Calculated properties

A pair made of a phosphorus substitutional on nitrogen and a sulfur substitutional on nitrogen in GaN (charge +1, atom: S with 4 Ga at 2.23 to 2.27 Å, part of the defect) was studied in DFT (r2SCAN), where its S Bader charge q (ground state) equals -1.01 e.
S migration by the interstitial mechanism in IrSi (Pnma) (on the way S takes a site of Si and pushes that atom out, at the highest saddle for diffusion in three dimensions, S next to 2 Si and 3 Ir) was studied in DFT (r2SCAN), where its QTAIM atomic charge q(S) equals -1.02 e and its V_Bader(S) equals 14.6 Å3.